DFT results

LiCd (R-3m), (10-10) surface, 5.2 Å film
functional: GGA-PBEsol
mean nearest-neighbor separation: 2.807 Å
z_max − z_min of the slab's atomic positions: 4.212 Å
shortest interatomic distance d_min: 2.727 Å

rhombohedral ordered Ga0.75Al0.25P0.5As0.5 (R3m), (11-20) face, film thickness 3.9 Å
functional: GGA-PBEsol
mean nearest-neighbor separation: 2.332 Å
z_max − z_min of the slab's atomic positions: 2.617 Å
shortest interatomic distance d_min: 2.284 Å

cubic HfSiO4 (F-43m), (110) face, film thickness 11.7 Å
functional: GGA-PBEsol
mean nearest-neighbor separation: 1.671 Å
z_max − z_min of the slab's atomic positions: 10.99 Å
shortest interatomic distance d_min: 1.545 Å

PbSnTe2 (P4/mmm), (110) surface, 16.2 Å film
functional: GGA-PBE
mean nearest-neighbor separation: 3.144 Å
z_max − z_min of the slab's atomic positions: 13.15 Å
shortest interatomic distance d_min: 3.055 Å

α-cristobalite SiO2 (P43212), (001) surface, 8.8 Å film
functional: GGA-PBEsol
mean nearest-neighbor separation: 1.592 Å
z_max − z_min of the slab's atomic positions: 7.909 Å
shortest interatomic distance d_min: 1.524 Å

C49 HfSi2 (Cmcm), (001) surface, 9.1 Å film
functional: GGA-PBEsol
mean nearest-neighbor separation: 2.526 Å
z_max − z_min of the slab's atomic positions: 7.551 Å
shortest interatomic distance d_min: 2.376 Å

monoclinic ordered Cd0.75Zn0.25Te (Cm), (010) face, film thickness 9.0 Å
functional: GGA-PBEsol
mean nearest-neighbor separation: 2.679 Å
z_max − z_min of the slab's atomic positions: 7.530 Å
shortest interatomic distance d_min: 2.563 Å

tetragonal BiCuOTe (P4/nmm), (100) face, film thickness 6.0 Å
functional: GGA-PBEsol
mean nearest-neighbor separation: 2.355 Å
z_max − z_min of the slab's atomic positions: 4.458 Å
shortest interatomic distance d_min: 2.155 Å